{"formula": "alpha-aluminium oxide", "sg": "R-3c", "case": "Zn(Al)-C(Al) pair, charge +3, spin 3/2, about C3 symmetry, nucleus: Al with 6 O at 1.81 to 1.98 Å, 1.94 Å from the atom with the most spin, mean of 3 alike", "xc": "PBEsol on HSE06 geometries", "remark": "a state with opposed spins is lower; the ground state is unsure; the isotropic part lacks core polarization", "isotropic ²⁷Al HFCC [MHz]": -5.14, "²⁷Al anisotropic hyperfine constant b (A∥ = a + 2b) [MHz]": 0.39}
{"formula": "wurtzite aluminum nitride", "sg": "P6₃mc", "case": "point defect Be(Al), charge 0, spin 1/2, about C3v symmetry, nucleus: Al with 4 N at 1.87 to 1.90 Å, 1.89 Å from the atom with the most spin, mean of 3 alike", "xc": "PBEsol on HSE06 geometries", "remark": "the isotropic part lacks core polarization", "isotropic ²⁷Al HFCC [MHz]": -21.2, "²⁷Al anisotropic hyperfine constant b (A∥ = a + 2b) [MHz]": 0.78}